DFT results

formula, space group, case, theory, remark, IP [eV]
In2GaAs3, "I-4m2, #119", "(100) surface, 8.4 Å thick film", optB88-vdW, -, 5.0
NaBiSe2, "Fd-3m, #227", "(001) surface, 12.1 Å thick film", GGA-PBE, -, 4.9
Ga3AlIn2N6, "P31m, #157", "(10-10) surface, 4.9 Å thick film", HSE06@PBE, -, 6.0
InAlAsSb, R3m, "(11-20) surface, 4.4 Å film", GGA-PBE, -, 5.2
zincblende AlP, -, "(110) surface, 9.7 Å thick film", GGA-PBE, -, 5.7
InBAlAs3, Imm2, "(100) surface, 3.8 Å film", HSE, -, 4.8
MoO2, -, sheet, optB88-vdW, -, 7.2
K2NaCl3, I4/mmm, "(110) surface, 9.3 Å film", GGA-PBE, -, 6.2
WMoSe4, "C2/m, #12", "sheet, layer number N = 1", LDA, -, 5.6
NiO8ICl, "R3, #146", "sheet, layer number N = 1", LDA, doubtful, 7.9
2H-LiNbS2, P63/mmc, "(11-20) surface, 8.3 Å film", GGA-PBEsol, -, 4.1
nadorite (PbSbO2Cl), -, "(100) surface, 5.7 Å thick film", GGA-PBEsol, -, 6.4